Calculated properties

crystal	space group	theory	result
V4Mn2Ge3C3	C2/c	DFT (r2SCAN)	maximum local spin magnetic moment μ$_{spin}$ within a sphere 2.75 Bohr magnetons; energy difference E$_{non}$-AM − E$_{AM}$ between the most stable non-altermagnetic and altermagnetic orders -53 meV per magnetic atom
Ca$_3$Fe$_4$Ga$_4$	I$\bar{4}$3m	DFT (r2SCAN)	maximum local spin magnetic moment μ$_{spin}$ within a sphere 2.64 Bohr magnetons; energy difference E$_{non}$-AM − E$_{AM}$ between the most stable non-altermagnetic and altermagnetic orders -149 meV per magnetic atom
TiMo(PO$_4$)$_3$	R3c	r2SCAN+U	maximum local spin magnetic moment μ$_{spin}$ within a sphere 0.56 Bohr magnetons; average spin splitting within 1 eV below the valence band maximum 0.000 eV; mean spin-splitting energy over the first 1 eV of the unoccupied bands 0.006 eV; energy difference E$_{non}$-AM − E$_{AM}$ between the most stable non-altermagnetic and altermagnetic orders 0.1 meV per magnetic atom
FeRh5Ir6	Immm	DFT (r2SCAN)	maximum local spin magnetic moment μ$_{spin}$ within a sphere 3.24 Bohr magnetons
KMn(SeO$_4$)$_2$	P$\bar{1}$	DFT (r2SCAN)	maximum local spin magnetic moment μ$_{spin}$ within a sphere 3.27 Bohr magnetons
RbCrMoF$_6$	C2/c	r2SCAN+U	maximum local spin magnetic moment μ$_{spin}$ within a sphere 3.16 Bohr magnetons
LiFe(SeO$_3$)$_2$	I$\bar{4}$2d	r2SCAN+U	maximum local spin magnetic moment μ$_{spin}$ within a sphere 4.02 Bohr magnetons; average spin splitting within 1 eV below the valence band maximum 0.014 eV; mean spin-splitting energy over the first 1 eV of the unoccupied bands 0.003 eV; energy difference E$_{non}$-AM − E$_{AM}$ between the most stable non-altermagnetic and altermagnetic orders 3.1 meV per magnetic atom
BaFeB	P4/nmm	r2SCAN+rVV10	maximum local spin magnetic moment μ$_{spin}$ within a sphere 1.19 Bohr magnetons